{"compound": "NdMnPO", "space_group": "P4/nmm, no. 129", "method": "DFT-r2SCAN", "bulk modulus [GPa]": 81}
{"compound": "Cu2Ga2TeSe3", "space_group": "C2, no. 5", "method": "DFT-r2SCAN", "elastic constant (C46) [GPa]": -0.2}
{"compound": "Nb2AlSb3", "space_group": "P-4m2", "method": "DFT-r2SCAN", "volume [Å³/atom]": 20.5}
{"compound": "Rb4As3", "space_group": "Cmcm", "method": "r2SCAN+rVV10", "nearest neighbours (As–As) [Å]": 2.41, "nearest neighbours (Rb–As) [Å]": 3.54}
{"compound": "BaSrMgTaO6", "space_group": "F-43m", "method": "DFT-r2SCAN", "absorption of a small sphere in water (400 to 700 nm) [μm²/μm³]": 0.82, "absorption of a small sphere in water (700 to 1350 nm) [μm²/μm³]": 13}
{"compound": "KNd2NbO6", "space_group": "C2/m, no. 12", "method": "DFT-r2SCAN", "nearest neighbours (Nb–O) [Å]": 1.84, "nearest neighbours (Nd–O) [Å]": 2.32, "nearest neighbours (K–O) [Å]": 2.60}
{"compound": "Sc4Ir2Ga", "space_group": "R-3m, no. 166", "method": "DFT-r2SCAN", "permittivity at 633 nm (ε1)": 3.0, "permittivity at 633 nm (ε2)": 15}
{"compound": "AgHg2InTe4", "space_group": "I-42m, no. 121", "method": "DFT-HSE06", "theoretical least direct gap [eV]": 0.48, "theoretical band gap with spin-orbit coupling [eV]": 0.20, "theoretical least direct gap with spin-orbit coupling [eV]": 0.20}